First-principles data

La4Ir6O19 (I23), (321) surface; r²SCAN; surface formation energy: 1.42 J m⁻²
Cu8Mg4Ge4Te15Cl(100) surface (Cm); PBEsol; surface formation energy: 0.32 J m⁻²
RaTi2O5(011) surface (Pnma); r²SCAN; surface formation energy: 0.78 J m⁻²
Ag8Zn3CoSc4F28(011) surface (P-1); r²SCAN; surface formation energy: 0.47 J m⁻²
SrS3(101) surface (P-42_1m); r²SCAN; surface formation energy: 0.38 J m⁻²
Ta3Ga2N(110) surface (P4_132); PBEsol; surface formation energy: 2.01 J m⁻²
Ag3In2(10-10) surface (P-3m1); r²SCAN; surface formation energy: 0.78 J m⁻²
Ruddlesden-Popper Ba3Zr2S7(101) surface (I4/mmm); r2SCAN+rVV10; surface formation energy: 0.65 J m⁻²
Nb2B(001) surface (I4/mcm); r²SCAN; surface formation energy: 2.71 J m⁻²
Cs2SnSe3 (C2/m), (20-1) surface; r2SCAN+rVV10; surface formation energy: 0.22 J m⁻²
AgSbTeO6(0001) surface (P-31c); r²SCAN; surface formation energy: 0.35 J m⁻²
Bi3Te2Se2(10-1) surface (C2/m); r2SCAN+rVV10; surface formation energy: 0.27 J m⁻²
Ti3NbO(111) surface (Pm-3m); r²SCAN; surface formation energy: 2.32 J m⁻²
Sc4V23FeGe24(11-1) surface (C2); PBEsol; surface formation energy: 2.07 J m⁻²
Pt2Te3(0001) surface (R-3m); r2SCAN+rVV10; surface formation energy: 0.25 J m⁻²
ordered AgInTe0.5Se1.5(20-1) surface (C2); r²SCAN; surface formation energy: 0.31 J m⁻²
TiBe12 (I4/mmm), (112) surface; r²SCAN; surface formation energy: 2.53 J m⁻²
Ba3ZrTi2O9 (P63/mmc), (11-22) surface; r²SCAN; surface formation energy: 1.36 J m⁻²
Cr3Ir7(011) surface (Amm2); r²SCAN; surface formation energy: 2.96 J m⁻²
CaFeF5(10-2) surface (P2_1/c); r2SCAN+U; surface formation energy: 0.47 J m⁻²
MgTeO4 (P21/c), (001) surface; r²SCAN; surface formation energy: 1.16 J m⁻²
TiRu4Al3(112) surface (I4/mmm); RPBE; surface formation energy: 2.32 J m⁻²
Ti2ReOs (Fm-3m), (210) surface; r2SCAN+rVV10; surface formation energy: 3.67 J m⁻²
La2CoIrO6 (P21/c), (010) surface; r²SCAN; surface formation energy: 1.42 J m⁻²
Cu3TaTe4(100) surface (I-42m); r2SCAN+rVV10; surface formation energy: 0.21 J m⁻²
Mg7Zn16GeS24(12-1) surface (Pm); r²SCAN; surface formation energy: 0.49 J m⁻²
Sc3Fe8Al(10-14) surface (R3m); r²SCAN; surface formation energy: 2.12 J m⁻²
Nb4CoSi(101) surface (P4/mcc), nonmagnetic calculation; r²SCAN; surface formation energy: 2.59 J m⁻²
LaScSe3(101) surface (Pnma); r2SCAN+rVV10; surface formation energy: 0.60 J m⁻²
ZnNi15Si8O32(001) surface (C2/m), alternative slab cut; r2SCAN+U (remark: may be polar); surface formation energy: 2.41 J m⁻²
cubic perovskite CaHfO3(100) surface; r2SCAN+rVV10; surface formation energy: 0.94 J m⁻²
CaCr4C4(310) surface (I4/m); r2SCAN+rVV10; surface formation energy: 2.21 J m⁻²